a-H<sub>35</sub>B<sub>22</sub>N<sub>22</sub>C<sub>21</sub> (ρ = 2.696 g/cm³) was studied in r²SCAN with HSE06's shift (remark: a learned potential made the glass; this method failed a lab check: refractive index), where its RI at 633 nm equals 2.194.

Within r²SCAN, Co<sub>58</sub>Fe<sub>26</sub>B<sub>10</sub>Ta<sub>6</sub> metallic glass (remark: a learned potential made the glass) is found to have a density of 9.115 g/cm³, a CN_avg of 12.5, an avg. bond length of 2.511 angstrom and an energy of formation from the elements of 0.0296 eV/atom.

amorphous Si59B27Mg14 oxynitride with 6% N was studied in r²SCAN with HSE06's shift (remark: a learned potential made the glass), where its calculated Tauc-plot optical bandgap equals 6.40 eV and its RI at 633 nm equals 1.535.

amorphous Zr70La30 oxynitride with 20% N was studied in r²SCAN with HSE06's shift (remark: a learned potential made the glass), where its calculated Tauc-plot optical bandgap equals 3.68 eV and its RI at 633 nm equals 2.300.

amorphous H42B25N25C8 at 2.007 g/cm³ was studied in r²SCAN+rVV10 (remark: a learned potential made the glass), where its Young's modulus of elasticity equals 136 GPa, its CN_avg equals 3.46, its avg. bond length equals 1.489 angstrom, its energy of formation from the elements equals -0.476 eV/atom and its pressure P equals 10 GPa.

Within r²SCAN with HSE06's shift, a-Ge<sub>50</sub>Sn<sub>15</sub>Sb<sub>5</sub>Te<sub>30</sub> (remark: a learned potential made the glass) is found to have a RI at 1550 nm of 5.147.

Within r²SCAN, a-Si<sub>0.5</sub>La<sub>0.35</sub>B<sub>0.15</sub>O<sub>1.548</sub>N<sub>0.135</sub> (remark: a learned potential made the glass) is found to have a static dielectric constant ε<sub>0</sub> of 11.0.

Within r²SCAN with HSE06's shift, a-Ge<sub>27</sub>In<sub>20</sub>Se<sub>36</sub>Te<sub>17</sub> (remark: a learned potential made the glass; this method failed a lab check: Tauc gap, between like materials) is found to have a calculated Tauc-plot optical bandgap of 0.724 eV.

a-C<sub>50</sub>Si<sub>50</sub> (ρ = 2.539 g/cm³) was studied in r²SCAN with HSE06's shift (remark: a learned potential made the glass; this method failed a lab check: refractive index), where its RI at 633 nm equals 2.868.

Within r²SCAN with HSE06's shift, a-Ga<sub>26</sub>Ge<sub>20</sub>Se<sub>54</sub> (remark: a learned potential made the glass; this method failed a lab check: Tauc gap, between like materials) is found to have a calculated Tauc-plot optical bandgap of 1.42 eV.

a-H<sub>40</sub>Si<sub>33</sub>N<sub>17</sub>O<sub>10</sub> (ρ = 2.318 g/cm³) was studied in r²SCAN (remark: a learned potential made the glass), where its static dielectric constant ε<sub>0</sub> equals 6.99.

Within r²SCAN, amorphous Si58Li25B17 oxide (remark: a learned potential made the glass) is found to have a static dielectric constant ε<sub>0</sub> of 4.82.

amorphous 33.3La<sub>2</sub>O<sub>3</sub>–34.7ZrO<sub>2</sub>–32BaO (mol%) was studied in r²SCAN with HSE06's shift (remark: a learned potential made the glass), where its calculated Tauc-plot optical bandgap equals 5.02 eV and its RI at 633 nm equals 2.033.

amorphous Al40.5La36Si16.5Ta7 oxide was studied in HSE (remark: a learned potential made the glass), where its calculated electronic band gap taking tail states into account equals 5.50 eV.

amorphous 51.9Al<sub>2</sub>O<sub>3</sub>–33.3Y<sub>2</sub>O<sub>3</sub>–14.8SiO<sub>2</sub> (mol%) was studied in a learned potential, where its density equals 3.797 g/cm³, its total atom concentration equals 78.49 atoms/nm³ and its average cation coordination number equals 5.109.

amorphous Si58B24Ge18 oxide was studied in r²SCAN+rVV10 (remark: a learned potential made the glass), where its density equals 2.467 g/cm³, its Young's modulus of elasticity equals 49.5 GPa, its average cation coordination number equals 3.75, its avg. bond length equals 1.596 angstrom and its energy of formation from the elements equals -2.63 eV/atom.

Within r²SCAN, amorphous 36.1La<sub>2</sub>O<sub>3</sub>–63.9TiO<sub>2</sub> (mol%) (remark: a learned potential made the glass) is found to have a static dielectric constant ε<sub>0</sub> of 23.6.

a-Ga<sub>24</sub>Ge<sub>14</sub>Se<sub>62</sub> was studied in r²SCAN with HSE06's shift (remark: a learned potential made the glass), where its RI at 1550 nm equals 2.575.

amorphous 51.3ZrO<sub>2</sub>–46.2TiO<sub>2</sub>–2.6Bi<sub>2</sub>O<sub>3</sub> (mol%) was studied in r²SCAN (remark: a learned potential made the glass), where its static dielectric constant ε<sub>0</sub> equals 28.2.

Within r²SCAN with HSE06's shift, a-H<sub>42</sub>N<sub>27</sub>Si<sub>20</sub>C<sub>11</sub> (ρ = 2.480 g/cm³) (remark: a learned potential made the glass; this method failed a lab check: refractive index) is found to have a RI at 633 nm of 1.985.

Within r²SCAN with HSE06's shift, a-Hf<sub>0.71</sub>La<sub>0.29</sub>O<sub>0.851</sub>N<sub>0.669</sub> (remark: a learned potential made the glass) is found to have a calculated Tauc-plot optical bandgap of 3.40 eV and a RI at 633 nm of 2.397.

Fe<sub>60</sub>Ti<sub>19</sub>B<sub>14</sub>Si<sub>7</sub> metallic glass was studied in r²SCAN (remark: a learned potential made the glass), where its density equals 6.506 g/cm³ and its energy of formation from the elements equals -0.118 eV/atom.

Within r²SCAN with HSE06's shift, amorphous Si76Al24 oxynitride with 5% N (remark: a learned potential made the glass) is found to have a calculated Tauc-plot optical bandgap of 6.55 eV and a RI at 633 nm of 1.524.

Within r²SCAN with HSE06's shift, a-Ge<sub>30</sub>Te<sub>39</sub>S<sub>26</sub>Se<sub>5</sub> (remark: a learned potential made the glass) is found to have a RI at 1550 nm of 3.376.

Fe<sub>82</sub>B<sub>12</sub>Co<sub>6</sub> metallic glass was studied in r²SCAN (remark: a learned potential made the glass), where its density equals 7.549 g/cm³, its CN_avg equals 12.4, its avg. bond length equals 2.519 angstrom and its energy of formation from the elements equals 0.0660 eV/atom.

amorphous 83TiO<sub>2</sub>–17PbO (mol%) was studied in r²SCAN (remark: a learned potential made the glass), where its static dielectric constant ε<sub>0</sub> equals 29.7.

amorphous Ge27Se45Te28 was studied in r²SCAN (remark: a learned potential made the glass), where its static dielectric constant ε<sub>0</sub> equals 11.5.

Within r²SCAN, amorphous 86ZrO<sub>2</sub>–14TiO<sub>2</sub> (mol%) (remark: a learned potential made the glass) is found to have a static dielectric constant ε<sub>0</sub> of 23.1.

Within r²SCAN with HSE06's shift, amorphous 39.7La<sub>2</sub>O<sub>3</sub>–41.3ZrO<sub>2</sub>–19Nb<sub>2</sub>O<sub>5</sub> (mol%) (remark: a learned potential made the glass) is found to have a calculated Tauc-plot optical bandgap of 4.77 eV and a RI at 633 nm of 2.104.

amorphous Si oxynitride with 28% N was studied in r²SCAN (remark: a learned potential made the glass), where its static dielectric constant ε<sub>0</sub> equals 5.13.

Within r²SCAN, amorphous 58SiO<sub>2</sub>–30GeO<sub>2</sub>–12ZrO<sub>2</sub> (mol%) (remark: a learned potential made the glass) is found to have a static dielectric constant ε<sub>0</sub> of 5.24.

amorphous 52.6PbO–21.1BaO–5.3Bi<sub>2</sub>O<sub>3</sub>–21.1TeO<sub>2</sub> (mol%) was studied in r²SCAN with HSE06's shift (remark: a learned potential made the glass), where its calculated Tauc-plot optical bandgap equals 2.91 eV and its RI at 633 nm equals 2.191.